Simulation summary

We ran r2SCAN+rVV10 on rev-vdW-DF2 geometries on an ordered monolayer of the alcohol C10H5F17O (R-OH → RO* + H*, R = 1H,1H,2H,2H-perfluorodecyl, H* on a surface anion) on bare monoclinic HfO2(-111) (2.29 molecules per nm², 1 per cell) (remark: not checked against measurements) and found that its average reaction energy per adsorbate (uncoated surface and gas as reference, negative = favourable) is -2.65 eV.
We ran r2SCAN+rVV10 on rev-vdW-DF2 geometries on an ordered monolayer of the phosphonic acid C12H11O3P (R-PO(OH)2 → RPO3H* + ½ H2, R = biphenyl-4-yl) on clean molybdenum (110) surface (4.77 molecules per nm², 2 per cell) (remark: not checked against measurements) and found that its average reaction energy per adsorbate (uncoated surface and gas as reference, negative = favourable) is -3.85 eV and its substrate workfunction (WF) before SAM deposition is 4.76 eV.
When an ordered monolayer of the alkyne C6H10 (R-C≡CH → RCC* + ½ H2, R = butyl) on clean copper (111) surface (3.64 molecules per nm², 1 per cell) is calculated with BEEF-vdW on rev-vdW-DF2 geometries (remark: not checked against measurements), the average reaction energy per adsorbate (uncoated surface and gas as reference, negative = favourable) is -0.50 eV and the substrate workfunction (WF) before SAM deposition is 4.98 eV.
We ran optB88-vdW on rev-vdW-DF2 geometries on an ordered monolayer of the phosphonic acid C6H7O3P (R-PO(OH)2 → RPO3H* + H*, R = phenyl, H* on a surface anion) on bare α-Al2O3(0001) (5.11 molecules per nm², 2 per cell) (remark: not checked against measurements; protons moved, so the layer isn't quite the equation's product; includes a rearrangement of the surface) and found that its average reaction energy per adsorbate (uncoated surface and gas as reference, negative = favourable) is -4.03 eV.
When an ordered monolayer of the alkyne C20H38 (R-C≡CH → RCC* + ½ H2, R = octadecyl) on clean ruthenium (0001) surface (5.29 molecules per nm², 1 per cell) is calculated with rev-vdW-DF2 (remark: not checked against measurements), the average reaction energy per adsorbate (uncoated surface and gas as reference, negative = favourable) is -3.87 eV, the area-normalised energy of reaction between the uncoated substrate and the vapour (negative when exothermic) is -20.5 eV/nm² and the substrate workfunction (WF) before SAM deposition is 5.35 eV.
When an ordered monolayer of the phosphonic acid C10H6F17O3P (R-PO(OH)2 → RPO3H* + ½ H2, R = 1H,1H,2H,2H-perfluorodecyl) on clean tungsten (110) surface (2.36 molecules per nm², 1 per cell) is calculated with BEEF-vdW on rev-vdW-DF2 geometries (remark: not checked against measurements), the average reaction energy per adsorbate (uncoated surface and gas as reference, negative = favourable) is -2.85 eV and the substrate workfunction (WF) before SAM deposition is 5.05 eV.